Simulation summary

crystal	symmetry	case	theory	result	experiment
Be2NiAl2GeO8	P2_1/c	(0 2 1) facet	r²SCAN+U	surface energy per unit area 1.92 J/m2	-
Ti2Nb2C3As	P6_3/mmc	rich: C	DFT-PBEsol	γ (most stable face and termination, C-rich limit) 0.85 J/m2; work function of the most stable termination of the lowest-energy surface in the C-rich limit 5.16 eV	-
Rb2Li4O3	I4/mmm	-	optB86b-vdW	calculated electronic band gap 1.89 eV	-
ZrPtB	P-3m1	spin polarization neglected	DFT-r2SCAN	E_f -0.78 eV atom⁻¹	-
FeIrTa2O8	Cmm2	-	r²SCAN+U	G 91 GPa; Young's modulus (Y) 241 GPa	-
Pb3Bi2S6	R-3m	-	r²SCAN+rVV10	density ρ 7.10 g/cc; energy above the lowest-energy combination of other phases 21 meV/atom; cohesive energy (E_coh) 3.52 eV atom⁻¹	Pb3Bi2S6 (lillianite, Cmcm): density 7 g/cm³
Be2SnSiP4	I-4	oxygen atom occupying a phosphorus lattice site	the study of a defect in HSE06 (with r²SCAN's lattice and size correction)	HSE06 acceptor ionisation energy of the defect, measured from the top of the valence band 1.09 eV; deepest defect level from the nearest band edge (HSE06) 0.81 eV; E_C − E_D for O (HSE06) 0.83 eV	-
AgSc15O15(SeO3)7(SeO4)	P1	-	DFT-r2SCAN	E_f -2.57 eV atom⁻¹	-
Y11HfGe6Se6	C2	-	DFT-HSE06	density ρ 5.89 g/cc; energy above the lowest-energy combination of other phases 24 meV/atom	-
Y9AcN10	P4/nmm	-	DFT-r2SCAN	density ρ 6.31 g/cc; energy above the lowest-energy combination of other phases 31 meV/atom; cohesive energy (E_coh) 6.29 eV atom⁻¹	-
ZnGa2Ge2Te2S	P-3m1	-	r²SCAN+rVV10	G 22 GPa; Young's modulus (Y) 54 GPa	-
CsCuSiS3	C2/m	-	DFT-PBEsol	V/N 27.3 Å^3/atom	-
Ca2La12PtTe13	R-3	-	r²SCAN+rVV10	E_f -1.80 eV atom⁻¹	-
FeCo2BeSi2	Cmmm	-	DFT-r2SCAN	E_f -0.35 eV atom⁻¹	-
Bi16Ge2Si10O47(O2)	P1	-	HSEsol	E_f -1.96 eV atom⁻¹	-
NaTi3ReRu2AlBi	I-4m2	-	DFT-r2SCAN	G 40 GPa; Young's modulus (Y) 103 GPa	-
Bi20Se3	P-3m1	-	r²SCAN+D4	V/N 35.0 Å^3/atom	-
Cs2Sb2As4Te	P-1	-	r²SCAN+rVV10	surface area fraction of the dominant form on the equilibrium crystal shape 14 %; flatness of the minimum-surface-energy crystal shape 1.1; Wulff shape elongation 1.05; sphericity (Wulff construction) 0.94	-
PCl3	Pnma	-	r²SCAN+rVV10	V/N 27.1 Å^3/atom	-
OsAsP	Pmn2_1	(1 0 0) facet	DFT-r2SCAN	surface energy per unit area 1.88 J/m2	-
BaSrLa2Mg2As2O12	P4_2/nnm	-	DFT-r2SCAN	net magnetization 0.00 Bohr magnetons per atom	-
LaSbSe	P4/nmm	-	DFT-r2SCAN	net magnetization 0.00 Bohr magnetons per atom	-
Al28SiC20	R-3	-	DFT-r2SCAN	V/N 11.8 Å^3/atom	-
La4Ni3O12	R-3	-	DFT-HSE06	calculated electronic band gap 1.79 eV	-